Simulation summary

With DFT (r2SCAN), we obtain for heavily beryllium-doped InAlP2 (P-4m2) with 12.5% aluminum-site substitution (1.4×10²¹ cm⁻³) (ordered alloy, periodic dopants in charge state q = 0, undoped lattice parameters from r2SCAN, w/o SOC) (remark: not checked against measurements) a Fermi level position below the VBM in a rigid-band model of the undoped host with the same number of holes of 0.297 eV and a N(EF) of the undoped host with rigid bands at the same hole concentration of 9.4e+21 per eV per cm³.
With r²SCAN ΔSCF on r²SCAN+rVV10 geometries, we obtain for a Cl atom (bonded to Si) of intact adsorbed SiHCl3 on hydroxylated monoclinic ZrO2(-111) surface (4.5 bridging OH/nm²) (areal coverage of 0.75 per square nanometer) (remark: its lab check passed, but had no case like this; at best metastable, as a reacted form is lower; a bond of the surface opens) a binding energy Eb of the chlorine 2p3/2 level with respect to the vacuum level of the surface without adsorbates (calibrated to one measured line) of 203.14 eV.
Calculations on Nb on Sb's site in stibnite Sb2S3 (Pnma) (on the 4c site with 5 S neighbours at a mean 2.70 Å) with r²SCAN+rVV10 (remark: the spin is unsure) yield a number of unpaired electrons (q = +2) of 0.0, a number of unpaired electrons (q = +1) of 1, a number of unpaired electrons (q = 0) of 2, a number of unpaired electrons (q = -2) of 2, a number of unpaired electrons (q = -4) of 2 and an on-site magnetic moment of Nb in the +1 charge state, integrated over the PAW sphere of 0.69 μ_B.
With hybrid DFT (HSE06), we obtain for Fe substituting for Ga adjacent to a H interstitial defect (Fe_Ga–H_i) in beta-gallium oxide (#12) (charge 0, spin 2, on the Ga site with 6 O at a mean 2.00 Å, about C1 symmetry, nucleus: O with 3 Ga at 1.84 to 2.03 Å and 1 Fe at 2.17 Å, 2.17 Å from the atom with the most spin) an a_iso(¹⁷O) of -10.5 MHz, an anisotropic ¹⁷O hyperfine coupling constant b (A∥ = a + 2b) of -2.06 MHz, a net unpaired spin inside the atomic Voronoi polyhedron of 0.039 electrons, an atomic s spin population ρs (PAW sphere) of 0.005 electrons and an atomic p spin population ρp (PAW sphere) of 0.027 electrons.
With RPBE//rev-vdW-DF2, we obtain for SiH2I2* → SiHI2* + H* on Si-terminated TaSi2(10-12) with 11.8 Si/nm² preadsorbed (cell cross-section 1.53 nm^2) (remark: it binds differently on the clean surface; the clean surface's value is doubtful) a ΔΔE_TS (covered − clean, each vs. gas phase) of 0.75 eV.
With harmonic transition-state theory on rev-vdW-DF2, we obtain for Al(CH3CH(CH2)CH3)2* + CuCl* → Al(CH3CH(CH2)CH3)2Cl* + Cu* on η2-CuAl(001) (axis convention b < c < a), Al/Cu termination (remark: this method missed its lab check on barriers) a log10 of the forward rate constant in s⁻¹ at 200 °C, per site at unit coverages of 9.3, a log10 of the forward rate constant in s⁻¹ at 300 °C, per site at unit coverages of 10.0, a log10 of the forward rate constant in s⁻¹ at 400 °C, per site at unit coverages of 10.4 and a log10 of the site-normalized backward rate constant in s⁻¹ at unit coverages, 300 °C of 10.1.
Calculations on Ga on Al's site next to N on O's site in alpha-Al2O3 (R-3c) (charge 0, spin 1/2, about C1 symmetry, nucleus: Ga with 1 N at 1.89 Å and 5 O at 1.90 to 2.09 Å, part of the defect, 1.89 Å from the atom with the most spin) with PBEsol on HSE06 geometries (remark: the isotropic part lacks core polarization) yield an isotropic hyperfine parameter a(⁶⁹Ga) of -80.8 MHz and an anisotropic part (A∥ − a_iso)/2 of the ⁶⁹Ga hyperfine interaction of 3.88 MHz.
Calculations on an ordered monolayer of the phosphonic acid C11H25O4P (R-PO(OH)2 → RPO3H* + ½ H2, R = 11-hydroxyundecyl) on clean rhodium (111) surface (2-molecule cell, 4.6 molecules/nm²) with r²SCAN+rVV10 on rev-vdW-DF2 geometries (remark: this kind of calculation missed its lab check; such changes were mostly too negative) yield a change in work function after coating (Δφ) of -1.62 eV.